Compound, Symmetry, System, Functional, Remark, Result, expt.
(112̄0) InAlAsSb surface, No. 160, 8.7 Å thick film, PW91, -, CBM depth below vacuum 3.83 eV, -
(112̄0) GaAlAs₂ surface, No. 160, 8.0 Å thick film, r2SCAN meta-GGA, -, CBM depth below vacuum 4.04 eV, -
(112̄0) Ga₂AlP₂As surface, No. 156, 7.8 Å thick film, HSE06@PBE, -, calculated band gap 1.85 eV, -
Zn₂SnGeO₆, No. 146, -, DFT-LDA, doubtful: it includes the strain energy of another functional's geometry, "E_mix (ref. ZnSnO₃ and ZnGeO₃, both R3̄) 11.45 meV/atom", -
(110) zinc blende BP surface, No. 216, 16.0 Å thick film, DFT (PBEsol), -, surface energy σ 2.21 J/m2, -
(112̄0) La₂SSe₂ surface, No. 187, 9.3 Å thick film, DFT (PBEsol), -, ionization potential 3.76 eV, -
zinc-blende SiGe, F-43m, "(110) surface, 7.9 Å film, hydrogen-capped", HSE06@PBE, -, calculated band gap 1.87 eV, "Si0.5Ge0.5 (alloy, amorphous): optical gap = 1.43 eV (film, hydrogenated a-Si,Ge:H, about 50 at.% Ge, magnetron sputtered, Tauc plot)"
(100) Ru₃Co surface, No. 44, 8.0 Å thick film, DFT (PBE), -, electron work function 4.19 eV, -
BiSbGa₂Te₆, No. 1, -, PBE+D3(BJ), -, lattice parameter a 4.252 Å; b 6.992 Å; c-axis lattice parameter 11.12 Å, -
Fe2CoNi, Pmma, "(100) surface, 3.5 Å film", MEAM (force field), -, surface energy σ 2.12 J/m2, -
BiSbSeSTe, No. 8, -, PBE+D3(BJ), -, lattice parameter a 7.135 Å; b 4.119 Å; c-axis lattice parameter 9.805 Å; density 6.763 g/cm^3; mean NN distance 2.848 Å; mean interatomic distance between selenium and its 3 nearest neighbouring atoms 2.857 Å, -
(010) LaTaO₄ surface, No. 13, 11.3 Å thick film, r2SCAN meta-GGA, -, ionization potential 7.03 eV, -